Computed values

crystal, symmetry, method, result
Mo2WS6, Cm, PBE+D3(BJ), avg. distance from Mo to its 6 NNs 2.402 Å; avg. distance from W to its 6 NNs 2.401 Å
orthorhombic Mo2WVS8, "Pmm2, #25", r²SCAN+D3(BJ), avg. distance from Mo to its 6 NNs 2.396 Å
monoclinic W3AlMo2N6, "Cm, #8", GGA-PBE, avg. distance from Mo to its 6 NNs 2.220 Å; avg. distance from Al to its 6 NNs 2.069 Å
NbMo3S3Se5, Pm, PBE+D3(BJ), avg. distance from Mo to its 6 NNs 2.486 Å
monoclinic ordered TiMo0.5W0.5S4, "Pm, #6", r²SCAN+D3(BJ), avg. distance from Mo to its 6 NNs 2.421 Å; avg. distance from W to its 6 NNs 2.415 Å
monoclinic Ta2ReMoS8, "Cm, #8", PBE+D3(BJ), avg. distance from Mo to its 6 NNs 2.413 Å; avg. distance from Re to its 6 NNs 2.397 Å
MoW2O9, Cmmm, r²SCAN, avg. distance from Mo to its 6 NNs 1.898 Å
monoclinic ordered Ti2Mo0.5W0.5NiSi4, "Cm, #8", GGA-PBEsol, avg. distance from Mo to its 6 NNs 2.521 Å; avg. distance from W to its 6 NNs 2.527 Å